Computed values

In2Al5Sb7 in Imm2, neutral antisite Al on the In sublattice, 28-atom supercell, referenced to the pure elements / PET-OMat-S (machine-learned potential) / formation energy -0.1 eV
Cd6SnO8 in Fm-3m, neutral interstitial Sn, 30-atom supercell, referenced to the pure elements / DFT (PBEsol) / formation energy 1.2 eV